Simulation summary

RaSr2MgSi2O8 in P-3m1 by r²SCAN, at 300 K with vibrations -> r2SCAN volume at 300 K including vibrational effects 13.57 Å³ per atom
WTeSe in P-3m1 by r²SCAN+D4 -> r2SCAN-BTE phonon thermal conductivity at 300 K, maximised over all directions 32.97 W m⁻¹ K⁻¹